Simulation summary

Compound & Symmetry & Case & Method & Remark & Result \\
\hline
Sc$_{3}$Hf$_{4}$Zr$_{4}$ & P$\bar{1}$ & neutral Hf-site vacancy (next to 2 Hf, 5 Sc and 5 Zr), 44 atoms per supercell, pure elements as reference & PBEsol & - & ΔE$_{f}$ 1.94 eV \\
Hf$_{6}$B$_{3}$N$_{2}$ & C2/m & - & r2SCAN & doubtful & b-axis length 9.973 Å \\
ScMoB2 & Amm2 & - & PBEsol & without LO-TO splitting & highest optical phonon frequency at Γ 745 cm-1 \\
SrCuNiP$_{2}$ & I$\bar{4}$m2 & Zn-on-Ni substitution, 1 in every 5 substituted & mBEEF & - & density of states N(E) averaged over approximately E$_{F}$ ± 0.4 eV 0.268 states/eV per atom \\